DFT results

LiAcBi (P4/nmm), start: r²SCAN / G₀W₀@r²SCAN / G0W0 electron lifetime at 2 eV: 5.3 fs / inelastic mean free path of electrons at 2 eV from one-shot GW: 2.5 nm / quasihole lifetime at 2 eV from one-shot GW: 14.2 fs / inelastic mean free path (IMFP) of 2 eV holes from G₀W₀: 3.9 nm / inelastic mean free path of electrons at 5 eV from one-shot GW: 0.5 nm
AlSnF5 (Immm) / r²SCAN+rVV10 / mass per unit volume: 3.89 g/cm³ / E_hull (compound itself excluded from the hull): 107 meV per atom / E_coh: 4.84 eV atom⁻¹
A-lanthanum sesquioxide / r²SCAN+rVV10 / ΔH_f: -3.74 eV atom⁻¹ [lab value: formation enthalpy -1793.7 kJ/mol (A-type, 298 K)]
ScHfSn (P4/nmm) / r²SCAN / ⟨ε_2^inter⟩ (λ = 800–2500 nm): 23.9 / mean absorption cross section per unit volume of a small sphere in water at wavelengths from 700 to 1350 nm: 5.2 μm² per μm³ / mean absorption cross section per unit volume of a small sphere in water at wavelengths from 400 to 700 nm: 17.4 μm² per μm³